Formula, Space group, System, Theory, Remark, Result
SrCa2(CO3)3, P31c, (10-15) surface plane, r²SCAN, may be polar, surface energy γ 0.73 J m-2
Li3CrO4, P2_12_12_1, -, r2SCAN+U, -, maximum local magnetic moment 0.80 Bohr magnetons; volume magnetization μ_0M 0.14 T; magnetic energy difference ΔE = E_other − E_FM (lowest-energy other order) 2 meV per magnetic atom